MACE-MPA-0 (machine-learned potential) predicts that Co₂ZrLaGe₂ (No. 164) has a volume of 19 Å³ per atom.

LDA predicts that Ba₂SeH₂ (No. 164) (pressure: 8 GPa) has a volume of 22 Å³ per atom.

optB86b-vdW gives Be₄NaAs₃ (No. 166) a volume of 16 Å³ per atom.

LDA gives SnCdCu₂S₂Te₂ (No. 42) a volume of 24 Å³ per atom.

LDA predicts that Nb2CrMn (Fm-3m) has a volume of 14 Å³ per atom.

r²SCAN gives Hg₂BeS₃ (No. 44) a volume of 21 Å³ per atom.

GGA-PBEsol gives AlAg₂ (No. 65) a volume of 16 Å³ per atom.

r²SCAN gives CdAgCl₃ (No. 12) a volume of 25 Å³ per atom.

GGA-PBEsol gives TaNaN₂ (No. 122) a volume of 16 Å³ per atom.

GGA-PBEsol predicts that V₂AgCuO₆ (No. 146) has a volume of 11 Å³ per atom.

PET-OMat-S (machine-learned potential) predicts that Ti2Zn2Sn (Cmmm) has a volume of 17 Å³ per atom.

r²SCAN gives HfMg₂O₄ (No. 12) a volume of 13 Å³ per atom.

r²SCAN-L gives AuCoSr₂P (No. 123) a volume of 27 Å³ per atom.

HSE gives PdPtLa₂P₂ (No. 187) (biaxially strained by +1% in the (0001) plane) a volume of 21 Å³ per atom.

rVV10 gives alpha-KrF₂ (No. 139) (pressure: 4 GPa) a volume of 16 Å³ per atom.

r²SCAN gives K₂TeBr₄ (No. 139) a volume of 36 Å³ per atom.

PBEsol+D3(BJ) predicts that double perovskite La₂MgGeO₆ (uniaxially strained by +2% along [11-20]) has a volume of 12 Å³ per atom.

GGA-PBEsol gives ordered GeS₀.₅Se₀.₂₅Te₀.₂₅ (No. 8) (pressure: 1.5 GPa) a volume of 21 Å³ per atom.

GGA-PBEsol predicts that Pb₄CaS₅ (No. 71) has a volume of 25 Å³ per atom.

rev-vdW-DF2 predicts that In₂AuZr (No. 123) has a volume of 21 Å³ per atom.

PET-MAD-S 1.6 (machine-learned potential) gives ordered PbS₀.₂₅Se₀.₂₅Te₀.₅ (No. 166) a volume of 32 Å³ per atom.

r²SCAN gives ordered Ga₀.₅Al₀.₅As (No. 156) (biaxially strained by +0.5% in the (0001) plane) a volume of 23 Å³ per atom.

PET-OMAD-S (machine-learned potential) gives MgAs₂ (No. 98) a volume of 24 Å³ per atom.

LAK gives Mo₆Ta₂W (No. 162) a volume of 17 Å³ per atom.

PET-OMat-S (machine-learned potential) gives Nb3Mo3AgAl (Pmm2) a volume of 17 Å³ per atom.

LDA predicts that SnMoS4 (Cm) (+4.5% biaxial strain in the (100) plane) has a volume of 20 Å³ per atom.

r²SCAN gives Mn2NiAl3 (P4/mmm) (remark: doubtful) a volume of 13 Å³ per atom.

rVV10 predicts that Ti2S2SeTe (P3m1) has a volume of 22 Å³ per atom.

r²SCAN predicts that MoTiCSi (No. 25) has a volume of 13 Å³ per atom.

LDA predicts that SnTiTeSSe₂ (No. 1) has a volume of 28 Å³ per atom.

PET-MAD-S 1.6 (machine-learned potential) gives PdRaBr₆ (No. 166) a volume of 32 Å³ per atom.

LDA gives MoNb₂TaP₄ (No. 156) a volume of 15 Å³ per atom.